Simulation summary

Zr3Cu2Zn4 [No. 141]
functional: r²SCAN
formation energy per atom: -0.3 eV atom⁻¹

Ge2H3I2Cl [No. 1]
functional: rev-vdW-DF2
formation energy per atom: -0.2 eV atom⁻¹

Na2Cu2Si2O7 [No. 5]
functional: r²SCAN
formation energy per atom: -2.0 eV atom⁻¹

Be2CrF6 [No. 14]
functional: r2SCAN+U+rVV10
formation energy per atom: -3.2 eV atom⁻¹